[r2SCAN] B2 ScCo, (2 1 1) face: surface energy = 2.12 J/m2
[r2SCAN] orthorhombic ZrFeCo (space group Imma, no. 74), nonmagnetic calculation: energy of formation = 0.04 eV/atom